Computed values

thortveitite-type indium digermanate in #12, strained +1.5% in shear between [001] and [010]; r2SCAN; harmonic mean of the directional hole effective masses: 1.358 m_e; E$_{strain}$: 0.612 meV per atom; stress in shear: 1.006 GPa